DFT results

Calculations on Cs₂ThCl₄F₂ (No. 12) with r2SCAN+rVV10 yield a net magnetic moment of 0.00 μB per atom.
Calculations on lanthanum vanadate (LaVO₄) (No. 88) with r²SCAN yield a net magnetic moment of 0.00 μB per atom.
With r2SCAN+rVV10, we obtain for K2PdAs2 (Cmcm) a net magnetic moment of 0.00 μB per atom.
With r²SCAN, we obtain for Mg₂TlSn₂As₅ (No. 5) a net magnetic moment of 0.00 μB per atom.
With r²SCAN, we obtain for Ti₃MoC₄ (No. 194) a net magnetic moment of 0.00 μB per atom.
With r2SCAN+rVV10, we obtain for Cs₂AgVSe₄ (No. 70) a net magnetic moment of 0.00 μB per atom.
With r²SCAN, we obtain for TlCo₂PtO₆ (No. 63) (remark: the magnetic order is undecided) a net magnetic moment of 0.00 μB per atom.
Calculations on Au₃Ti₁₀N₉ (No. 166) with r²SCAN yield a net magnetic moment of 0.00 μB per atom.
Calculations on HfTi₂Nb₂C₄As (No. 194) with GGA-PBEsol yield a net magnetic moment of 0.00 μB per atom.
With r²SCAN, we obtain for Ta₄Ni₂Pt₃ (No. 65) a net magnetic moment of 0.00 μB per atom.
Calculations on MgNi₆SnN₂ (No. 225) with r²SCAN yield a net magnetic moment of 0.00 μB per atom.
With r²SCAN, we obtain for Ca₆Mg₁₆Zn₇ (No. 225) a net magnetic moment of 0.00 μB per atom.
With HSE, we obtain for La₂MgTe₃Se (No. 62) a net magnetic moment of 0.00 μB per atom.
Calculations on Mn₃Os₂Ir₄ (No. 139) with r²SCAN yield a net magnetic moment of 0.00 μB per atom.
With r2SCAN+rVV10, we obtain for MgIn₂GeSb₄ (No. 121) a net magnetic moment of 0.00 μB per atom.
With r2SCAN+rVV10, we obtain for CuIrTe₄ (No. 10) a net magnetic moment of 0.00 μB per atom.
With GGA-PBEsol, we obtain for NaNiV₃O₉ (No. 40) (remark: the magnetic order is undecided) a net magnetic moment of 0.14 μB per atom.
Calculations on LuAl₂Te₂S₂ (No. 166) with HSE06+D3 yield a net magnetic moment of 0.00 μB per atom.
With r2SCAN+rVV10, we obtain for monoclinic strontium aluminate a net magnetic moment of 0.00 μB per atom.
With GGA-PBEsol, we obtain for C49 hafnium disilicide a net magnetic moment of 0.00 μB per atom.
Calculations on Ti₃Al₅ (No. 12) with r²SCAN yield a net magnetic moment of 0.00 μB per atom.
Calculations on KZr₄N₅ (No. 166) with r2SCAN+rVV10 yield a net magnetic moment of 0.00 μB per atom.
With r²SCAN, we obtain for CsB₄O₆ (No. 148) a net magnetic moment of 0.00 μB per atom.
With r2SCAN+rVV10, we obtain for NiAs-type ZrTe (P63/mmc) a net magnetic moment of 0.00 μB per atom.
With r²SCAN, we obtain for PbGe₁₂Si₁₁O₄₈ (No. 1) a net magnetic moment of 0.00 μB per atom.
Calculations on Ba₂MgAu₃ (No. 59) with r²SCAN yield a net magnetic moment of 0.00 μB per atom.
With r²SCAN, we obtain for Hf2V3Si (P63/mmc) a net magnetic moment of 0.18 μB per atom.
Calculations on CaEu₂Ag₂ (No. 148) with r²SCAN yield a net magnetic moment of 3.03 μB per atom.
With r2SCAN+rVV10, we obtain for Hg5Cd41Te (P3) a net magnetic moment of 0.00 μB per atom.
Calculations on Zn3Ga3O8 (R-3m) with r²SCAN yield a net magnetic moment of 0.07 μB per atom.
With r²SCAN, we obtain for Cs3AuO (Pnma) a net magnetic moment of 0.00 μB per atom.
Calculations on Sn₉As₆OS₂ (No. 1) with r²SCAN yield a net magnetic moment of 0.00 μB per atom.